First-principles data

The etch step Cl2(g) → Cl (on 1 In and 1 P) + Cl (on 1 In), with the surface's In-P parted (Cl2 breaking its Cl-Cl bond) on bare InP(110) (1.47 nm² cell) was studied in r2SCAN+rVV10, where its q$_{Bader}$(In, reacting atom) at the TS equals 1.01 e and its q$_{Bader}$(P, reacting atom) at the TS equals -0.73 e. Within r2SCAN+rVV10, the reaction N2H4(g) + CH3* → N2H3* + CH4(g) (exchange with a surface group; the molecule's H atom bonds to the surface group's C atom, and the rest of the molecule stays on the surface) at a surface In atom on otherwise H-covered InN(0001) (H on three top atoms in four, a neighbouring In bears H, 1.30 nm² cell) is found to have a Bader charge of reacting In (TS) of 1.55 e, a Bader charge of reacting C (TS) of -0.46 e, a Bader charge of reacting N (TS) of -0.84 e and a Bader charge of reacting H (TS) of 0.34 e. Within r2SCAN+rVV10, the reaction O-H* + O-In(OH)2* → (O)2In(OH)* + H2O (condensation; following O-H* + InMe3 → O-InMe2* + CH4 and then O-InMe2* + H2O → O-InMe(OH)* + CH4 and then O-InMe(OH)* + H2O → O-In(OH)2* + CH4; the grafted In is bonded to one O and two OH of the surface) on hydroxylated α-Al$_2$O$_3$(0001) slab carrying 15.3 bridging OH groups per square nanometre (simulation cell of area 1.37 nm²) (remark: charges from the smooth valence density) is found to have a Bader partial charge q of the In reaction center in the transition state of 1.90 e. Within r2SCAN+rVV10, the ligand transfer F* + Ga(CH3)3 → CH3* + GaF(CH3)2, which hands CH3 to a top In atom (originally bonded to 6 F) on InF3(01-12) (1.17 nm² cell) (remark: the saddle may be that of another motion) is found to have a q$_{Bader}$(In, reacting atom) at the TS of 1.95 e, a q$_{Bader}$(F, reacting atom) at the TS of -0.77 e, a q$_{Bader}$(Ga, reacting atom) at the TS of 1.45 e and a q$_{Bader}$(C, reacting atom) at the TS of -0.37 e.